DFT results

PBEsol run on rhombohedral ordered In0.6Al0.4As (R3m), in the unit cell of In3Al2Sb5 finished: reflectance at 589 nm = 41.23 %, optical constant n at 589 nm = 3.289, k at 589 nm = 1.997, optical constant n at 193 nm = 0.826, k at 193 nm = 1.978
r2SCAN run on MgCo2F6 (P-31m) (remark: doubtful: it relaxed to a cell whose proportions differ from the given one's by over 8%) finished: average volume per atom = 11 Å3/atom
HSE06+D3(BJ) run on C4H11NO2Te (Pmn21), at 6 GPa finished: theoretical electronic band gap = 3.8 eV
PET-MAD-S 1.6 (machine-learned potential) run on monoclinic GeMg2Pb3Sn2Te8 (C2/m) finished: VRH shear modulus G = 23.45 GPa, Hill Young's modulus EH = 59.32 GPa, polycrystalline Poisson's ratio ν (Hill average) = 0.265, polycrystalline longitudinal sound velocity = 3.331 km/s, S-wave velocity of the polycrystalline material = 1.883 km/s, ΘD (elastic) = 197.6 K
r2SCAN run on PbHg4S5 (I-4m2) finished: formation energy = -0.2 eV/atom
r2SCAN run on hexagonal Mg4IrPtAl2 intermetallic (P-6m2) (remark: doubtful: two programs disagree under PBEsol) finished: optical constant n at 193 nm = 1.308
r2SCAN run on orthorhombic AgCNSe (Pnnm), -1.2% (010) biaxial strain finished: average volume per atom = 22 Å3/atom
r2SCAN run on rhombohedral CdRhH6 (cadmium rhodium hydride) (R-3) finished: D_calc = 5.422 g/cm3, average nearest-neighbor distance ⟨dNN⟩ = 1.692 angstrom, lattice parameter a = 4.794 angstrom, c-axis lattice parameter = 10.22 angstrom, H-site bond distance averaged over the first neighbor shell = 1.644 angstrom
r2SCAN run on orthorhombic HgCd2SnS4 (mercury cadmium tin sulfide) (Cmmm) finished: average volume per atom = 21 Å3/atom
r2SCAN run on orthorhombic Mn3B4 (manganese boride) (Immm), at a pressure of 4 GPa finished: net magnetic moment μ = 1.0 Bohr magnetons per atom
r²SCAN+rVV10 run on PtMoSe4 (C2/m) (remark: without LO-TO splitting) finished: ω_max(Γ) = 242 cm-1
PBEsol run on hexagonal PtAu5 intermetallic (P-62m), -2% strain applied along the [1-100] axis finished: DOS near EF (about ±0.2 eV) = 0.328 states/eV per atom, σ (uniaxial, tension positive) = -3.659 GPa
LAK run on tetragonal HfTiGe (hafnium titanium germanide) (P4/nmm) finished: DOS near EF (about ±0.2 eV) = 0.748 states/eV per atom
LDA run on HgMnTe2 (P3m1) (remark: not the ground state) finished: theoretical electronic band gap = 0.0 eV
r²SCAN+rVV10 run on tetragonal GeSc2Te4 (I-4m2) (remark: doubtful) finished: direction-averaged hole mass mh (harmonic mean) = 0.409 m0
GFN1-xTB (tight binding) run on monoclinic Mo3S4Se2 (Cm), +1.5% (001) biaxial strain (remark: doubtful: it relaxed to a cell whose proportions differ from the given one's by over 8%) finished: effective mass of electrons = 0.86 m0
SOGGA run on tetragonal yttrium titanium tantalate (P4_2nm) finished: average volume per atom = 12 Å3/atom
SevenNet-l3i5 (machine-learned potential) run on CaGaPb (P63/mmc) finished: lowest ω_opt(Γ) (< 0 if imaginary) = 23.91 cm-1
LDA+U run on hexagonal LiBiO2 (lithium bismuth oxide) (P6_3/mmc) finished: effective mass of electrons = 0.42 m0
HSE06 run on monoclinic Br4Cs2F2Ti (C2/m) finished: theoretical electronic band gap = 2.7 eV
LDA run on trigonal Au7Zn2 intermetallic (P-31m) (remark: doubtful: it includes the strain energy of another functional's geometry) finished: formation energy = -0.1 eV/atom
r2SCAN run on rhombohedral Co3CuAl3 intermetallic (R3m), +1.5% strain applied along the [0001] axis finished: DOS near EF (about ±0.2 eV) = 0.566 states/eV per atom, electron spin polarization in an energy window around EF = -46.85 %, largest local spin magnetic moment μ_spin = 2.003 Bohr magnetons
HSE06+BSE run on tetragonal AgNaO4PTl (I-4), in the unit cell of KNaTlPO4 finished: Eb^exc of the direct-exciton ground state = 1.112 eV, n at 589 nm including e–h interaction = 2.041
LDA run on orthorhombic Zn2CdSnO4 (zinc cadmium tin oxide) (Imm2) finished: theoretical electronic band gap = 0.7 eV
LDA run on tetragonal ordered Ba0.5Sr0.5Au2Sn2 (P4mm) (remark: doubtful: it includes the strain energy of another functional's geometry) finished: formation energy = -0.6 eV/atom
r2SCAN run on monoclinic sodium azide (C2/m) finished: strong optical absorption onset E_onset at 10 μm⁻¹ = 5.181 eV, reflectance at 589 nm = 8.840 %, optical constant n at 589 nm = 1.846, k at 589 nm = 0.000, optical constant n at 193 nm = 1.473, k at 193 nm = 2.734; vs measured: NaN3 (R-3m): refractive index 1.38 (in the basal plane)
MS2 run on trigonal InMnGaCl6 (indium manganese gallium chloride) (P312) finished: average volume per atom = 28 Å3/atom
PET-OMat-S (machine-learned potential) run on tetragonal PrAgAl3 intermetallic (I4mm), +1.5% (100) biaxial strain finished: energy relative to the unstrained structure = 3.808 meV per atom, mean in-plane normal stress in the tension-positive convention = 1.917 GPa
PBEsol run on La2N (P63mc) finished: formation energy = -1.0 eV/atom
SCAN+rVV10 run on ZnGa2S2TeSe (P1), +1.6% uniaxial strain along [001] finished: median photon energy hν for optical transitions = 5.370 eV
vdW-DF2 run on trigonal ZrSn2S6 (zirconium tin sulfide) (P-31m) (remark: doubtful: the gap is so narrow that the bands may be inverted) finished: effective mass of electrons = 0.50 m0
vdW-DF2 run on trigonal Fe7Co3 intermetallic (P3m1) finished: net magnetic moment μ = 2.2 Bohr magnetons per atom; vs measured: Fe0.7Co0.3 (alloy, bcc, Im-3m): saturation moment per atom 2.45 μB